Computed values

Within rev-vdW-DF2//r2SCAN+rVV10, the reaction O-H* + (O)2Hf(NEtMe)2* → (O)3Hf(NEtMe)* + HNEtMe (later ligand exchange; following O-H* + Hf(NEtMe)4 → O-Hf(NEtMe)3* + HNEtMe and then O-H* + O-Hf(NEtMe)3* → (O)2Hf(NEtMe)2* + HNEtMe; the grafted Hf is bonded to two O of the surface) on amorphous SiO2 with 4.1 OH per nm² (1.45 nm² cell) (remark: not checked against measurements; may be largely strain; one patch of a glass that a learned potential made) is found to have a reaction energy (to the separated products) of 0.29 eV, a reaction energy (to the adsorbed products, before desorption) of -0.72 eV and a desorption energy of the gaseous product of 1.01 eV.

Within RPBE//rev-vdW-DF2, the reaction cyclo[C(CH3)CH2CH2CH2CHCH]* → cyclo[C(CH3)CH2CH2CHCHCH]* + H* on Mo(110) (remark: not checked against measurements) is found to have a reaction energy (each species adsorbed separately) of -0.50 eV.

Within r2SCAN+rVV10, the etch step (*Ge)2GeCl2 → the surface without it + GeCl2(g) (GeCl2 leaving; once the site has reacted with 1 Cl2) on (2×1)-reconstructed Ge(100) carrying one Cl on every dimer atom (cell area 1.28 nm²) (remark: not checked against measurements; includes the strain of a crowded layer) is found to have a reaction energy (to the adsorbed products, before desorption) of 0.66 eV.

the reaction W((CH3)3CN)2(N(CH3)2)2* → W((CH3)3CN)2(N(CH3)2)* + N(CH3)2* on W(110) was studied in optB88-vdW//rev-vdW-DF2 (remark: this method puts whole depositions too far uphill), where its reaction energy (each species adsorbed separately) equals -0.86 eV.

Within rev-vdW-DF2, dissociation of surface-bound cyclo[CH$_{2}$CH$_{2}$CH$_{2}$CH$_{2}$CHCH] into cyclo[CH$_{2}$CH$_{2}$CH$_{2}$CHCHCH]* and H* on Mo$_{3}$Si(110) terminated by Si (remark: not checked against measurements) is found to have a reaction energy (each species adsorbed separately) of -0.10 eV.

the reaction CH3C(CH)CH3* → CH3C(C)CH3* + H* on Ni(111) was studied in r2SCAN+rVV10//rev-vdW-DF2 (remark: not checked against measurements), where its reaction energy (each species adsorbed separately) equals -0.32 eV.

The reaction N-H* + Ru(tmm)(CO)3 → N-Ru(CO)3(tmm·H)* (Ru(tmm)(CO)3 = tricarbonyl(trimethylenemethane)ruthenium) at a full inhibitor layer of methanesulfonic acid (bound by MeSO3H + NH2* → CH3SO3* + NH3; 3.4 per nm²) on amorphous Si$_{3}$N$_{4}$ with 4.3×10¹⁴ cm⁻² NH$_{2}$ and 4.3×10¹⁴ cm⁻² NH (supercell area of 1.16 nm²) was studied in rev-vdW-DF2//r2SCAN+rVV10 (remark: not checked against measurements; its edge-sharing tetrahedra may be unusually reactive; one patch of a glass that a learned potential made; the slab has a lower form), where its reaction energy (from the separated reactants to the adsorbed products) equals 1.10 eV.

The reaction [C6H5S]* + Ru(EtCp)2 → EtCp* + [C6H5S]Ru(EtCp) (Ru(EtCp)2 = bis(ethylcyclopentadienyl)ruthenium) at a full inhibitor layer of benzenethiol (bound by PhSH → C6H5S* + ½ H2; 2.8 per nm²), less one molecule per cell, on clean TiN(100) surface (supercell area of 1.78 nm²) was studied in optB88-vdW//r2SCAN+rVV10 (remark: not checked against measurements), where its reaction energy (from the separated reactants to the separated products) equals 2.81 eV.